Computed values

According to detailed balance with unit sticking on optB88-vdW//rev-vdW-DF2, SiCl3CH3/Co(0001) (remark: the same calculation in rev-vdW-DF2 missed its lab check on binding energies) has a log10 of the thermal desorption rate constant k_des in s⁻¹ at 200 °C of 10.3, a log10 of the thermal desorption rate constant k_des in s⁻¹ at 300 °C of 11.2 and a log10 of the thermal desorption rate constant k_des in s⁻¹ at 400 °C of 11.8.
At the detailed balance with unit sticking on rev-vdW-DF2 level, Al(EtCp)(CH3)2 adsorbed on Al-terminated NiAl(100) (remark: this method missed its lab check on binding energies; an adsorbate's ring lies on the surface, and has nearly left its metal) shows a log10 of the thermal desorption rate constant k_des in s⁻¹ at 200 °C of -10.1, a log10 of the thermal desorption rate constant k_des in s⁻¹ at 300 °C of -4.7 and a log10 of the thermal desorption rate constant k_des in s⁻¹ at 400 °C of -1.0.